Computed values

* free-standing (-111) slab of monoclinic (P21/c) Hf0.5Zr0.5O2 with 5 cation layers, Hf and Zr in alternate planes, with 4 × (O added as a peroxide) on each face per 44 Å² cell: r2SCAN+rVV10 (remark: not checked against measurements) surface energy per unit area (mean of both faces, relative to the crystal and free O2 at 0 K) 2.25 J/m^2, E_rel w.r.t. monoclinic P21/c bulk and O2(g) at 0 K 617.9 meV per cation, E_ads per O bound as peroxide (vs. bare film + O2, negative if favorable) 0.565 eV, magnitude of the vacuum potential step across the slab 0.05 eV, ΔIP vs. bare film (bulk VBM reference, mean of both surfaces) 1.66 eV
* free-standing ZrO2 slab (parent phase: tetragonal P42/nmc, orientation: (110), cation layers: 6), indexed on a 3.6 × 3.6 × 5.2 Å cell, at -1.5% biaxial strain, bare: HSE06 on r2SCAN+rVV10 geometries (remark: not checked against measurements; it may have no barrier to the lower form; only metastable) surface energy per unit area (mean of both faces, relative to the equally strained crystal) 1.68 J/m^2, excess energy over the strain-free bulk monoclinic polymorph (P21/c) 560.3 meV per cation, magnitude of the vacuum potential step across the slab 0.01 eV
* free-standing (-111) slab of monoclinic (P21/c) HfO2 with 5 cation layers, with 2 × (O replaced by 2 F) on each face per 44 Å² cell: LDA on r2SCAN+rVV10 geometries (remark: not checked against measurements) surface energy per unit area (mean of both faces, relative to the crystal and free HF and H2O at 0 K) -0.19 J/m^2, E_rel w.r.t. bulk monoclinic P21/c, HF(g) and H2O(g) at 0 K -52.8 meV per cation, E_sub per substitution of 2 F for one O on the pristine slab, using HF and producing H2O (negative when energetically favoured) -2.162 eV, magnitude of the vacuum potential step across the slab 0.00 eV